SiO$_{2}$ on (1$\bar{1}$00) 4H-SiC, Si atom (bonded to 3 C at 1.89 to 1.95 Å and 1 Si at 2.51 Å; 1.5 Å from the defect's centre; 1.1 Å into the 4H-SiC from the interface) at an O vacancy (charge 0; 0.3 Å into the amorphous SiO2 from the interface) in a stack
functional: PBEsol ΔSCF on HSE06 geometries
remark: atoms' shifts narrowly missed their lab check; one small model of the interface; the frozen core made Si's shifts 12% too large in test molecules
core-level Si 2p binding-energy shift (relative to the same atom without the defect): -0.52 eV
initial-state part of the Si 2p shift (relative to the same atom without the defect): -0.12 eV
final-state (screening) part of the Si 2p shift (relative to the same atom without the defect): -0.40 eV